Computed values

Within ωB97M-V/SMD//B3LYP-D4, the first intermediate in the aqueous oxidation of the Ga-P bond of Ga(OH)2(H2O)-PH2 (a cluster model of GaP) by H2O2 (4 further explicit waters, etchant at 1 mol/L, multistep oxidation; at this point: with the bond whole and a new group other than water on the metal) is found to have a Wiberg bond order between the central Ga and the leaving P of 0.95, a central Ga atomic charge (IAO) of 1.09 e and an IAO partial charge of the leaving phosphorus atom of -0.21 e.